r²SCAN+rVV10 predicts that Al2In2GeTe4 in C2 has an energy above the lowest-energy combination of other phases of -4 meV atom⁻¹.
r2SCAN predicts that Nb2Ti3C3N2 in R-3m has an energy above the lowest-energy combination of other phases of 26 meV atom⁻¹ and a density of states at the Fermi level of 0.35 per eV per atom.
r²SCAN+rVV10 predicts that ZrPbS3 in Pnma has an energy above the lowest-energy combination of other phases of 33 meV atom⁻¹.
r²SCAN+rVV10 predicts that AlSiCN in Pmn21 has an energy above the lowest-energy combination of other phases of 53 meV atom⁻¹.
r2SCAN predicts that InTbF4 in Cm has an energy above the lowest-energy combination of other phases of 125 meV atom⁻¹.
r2SCAN predicts that Bi3Ga4As in I-42m (remark: with spin-orbit coupling) has an energy above the lowest-energy combination of other phases of 33 meV atom⁻¹.
r²SCAN+rVV10 predicts that Sn2PbGeTe4 in Cm has an energy above the lowest-energy combination of other phases of 23 meV atom⁻¹.
r2SCAN predicts that Rh4Ru7Li in P-6m2 has an energy above the lowest-energy combination of other phases of 29 meV atom⁻¹, an E_coh of 5.64 eV atom⁻¹ and a density of states at the Fermi level of 0.80 per eV per atom.
r²SCAN+D4 predicts that ordered Ga0.75Al0.25Te0.25Se0.75 in P3m1 has an energy above the lowest-energy combination of other phases of 42 meV atom⁻¹.
r²SCAN+U gives CoBe4CuO6 in R-3m an energy above the lowest-energy combination of other phases of 15 meV atom⁻¹.
r2SCAN predicts that Sn5CuCo4Nb3Zr2 in I-4m2 has an energy above the lowest-energy combination of other phases of -13 meV atom⁻¹.
r2SCAN predicts that BeCo3Si4 in R3m has an energy above the lowest-energy combination of other phases of 43 meV atom⁻¹ and a density of states at the Fermi level of 0.46 per eV per atom.
r2SCAN predicts that Au2Cr3Hf4Si3O24 in P1 has an energy above the lowest-energy combination of other phases of 82 meV atom⁻¹.
r²SCAN+rVV10 predicts that BiPd in Cmcm has an energy above the lowest-energy combination of other phases of 34 meV atom⁻¹ and a density of states at the Fermi level of 0.42 per eV per atom.
r2SCAN gives Al3Ir8Sc4Si in Pm-3m (remark: with spin-orbit coupling) an energy above the lowest-energy combination of other phases of 73 meV atom⁻¹.
r²SCAN+rVV10 predicts that Ir9In7S24 in C2/m has an energy above the lowest-energy combination of other phases of 53 meV atom⁻¹ and an E_coh of 4.57 eV atom⁻¹.
r²SCAN+rVV10 gives In7Se2S7 in C2/m an energy above the lowest-energy combination of other phases of 56 meV atom⁻¹ and a density of states at the Fermi level of 0.21 per eV per atom.
r2SCAN predicts that Sc3Cu2AgSe6 in C2/m has an energy above the lowest-energy combination of other phases of 15 meV atom⁻¹.
r2SCAN gives Y2Cu3Zn8Al6 in R-3m an energy above the lowest-energy combination of other phases of 14 meV atom⁻¹ and a density of states at the Fermi level of 0.18 per eV per atom.
r²SCAN+rVV10 predicts that gallium bismide (GaBi) in Pbcm (remark: with spin-orbit coupling) has an energy above the lowest-energy combination of other phases of 40 meV atom⁻¹.
r2SCAN gives NaGeSi2As3 in P6_3 an energy above the lowest-energy combination of other phases of 198 meV atom⁻¹.
r²SCAN+U predicts that KBa7Fe2Ti3Nb3O24 in R3m has an energy above the lowest-energy combination of other phases of 3 meV atom⁻¹.